First-principles data

α-germanium (pressure: 2 GPa) was studied in GFN1-xTB (tight binding), where its calculated band gap Eg equals 0.0 eV.
Within DFT-r2SCAN, HfPt5Al [P4/mmm] is found to have a calculated band gap Eg of 0.0 eV.
Within DFT-r2SCAN, InZnHfSc [P4mm] is found to have a calculated band gap Eg of 0.0 eV.
Within mBJ, Al2GaBN4 [I-42m] is found to have a calculated band gap Eg of 4.5 eV.
Within N12-SX, ZnCdCs2P2 [P-6m2] is found to have a calculated band gap Eg of 0.9 eV.
Within DFT-HSE06, AlIn3P2As2 [Amm2] is found to have a calculated band gap Eg of 1.3 eV.
Within rMS-RPBEl, Ni4Y2Si2AsP [Amm2] is found to have a calculated band gap Eg of 0.0 eV.
ZnBa2SeO6 [Fm-3m] was studied in mBJ, where its calculated band gap Eg equals 1.8 eV.
Within DFT-HSE06, NbZr3Si4 [Pm] is found to have a calculated band gap Eg of 0.0 eV.
In2ScN3 [P3m1] (under biaxial strain of -1% in the (0001) plane) was studied in MGGAC, where its calculated band gap Eg equals 1.2 eV.
Within HISS+SOC, Cu2CdMg [I4/mmm] (keeping the MgAgCu2 lattice) is found to have a calculated band gap Eg of 0.0 eV.
GaVTa [Imma] (under biaxial strain of -0.5% in the (100) plane) was studied in DFT-PBEsol, where its calculated band gap Eg equals 0.0 eV.
Within DFT-PBEsol, Ru2BaBP [I4mm] is found to have a calculated band gap Eg of 0.0 eV.
Within DD-RSH-CAM+SOC, LaAgOSe [P4/nmm] (-1% uniaxial strain along [001]) is found to have a calculated band gap Eg of 2.5 eV.
AlB4N5 [I-4m2] (pressure: 5 GPa) was studied in r2SCAN50, where its calculated band gap Eg equals 7.6 eV.
Li2MgI4 [Cmmm] was studied in DFT (LDA), where its calculated band gap Eg equals 3.3 eV.